DFT results

Formula & Space group & System & Functional & Remark & Frequency of the lowest Γ-point optical mode (negative values denote imaginary frequencies) [cm⁻¹] \\
\hline
fluorite-type copper dialuminide & - & - & PET-MAD-S 1.6 (machine-learned potential) & - & 254.6 \\
AuAg2Cd & P3m1 & - & PET-OMat-S (machine-learned potential) & - & 41.64 \\
trigonal ordered Si$_{0.5}$Ge$_{0.5}$ & P3m1 & - & DFT-LDA & - & 74.26 \\
CuAu-ordered GaAlN2 & P-4m2 & -3% uniaxial strain along [001], other dimensions held & PET-OMat-S (machine-learned potential) & - & 257.0 \\
trigonal ordered Cd$_{0.5}$Zn$_{0.5}$S & P3m1 & using the CdZnSe$_{2}$ cell parameters & DFT-LDA & - & 61.28 \\
tetragonal MnTiCa$_{2}$O$_{6}$ & P4/mmm & - & PET-OMat-S (machine-learned potential) & not the ground state & -91.68 \\
dhcp aluminium & - & [1-100]–[11-20] shear strain: +0.75% & PET-MAD-S 1.6 (machine-learned potential) & - & 90.61 \\
B20 CoSi & P213 & -1% biaxial strain in the (001) plane & PET-OMat-S (machine-learned potential) & - & 185.2 \\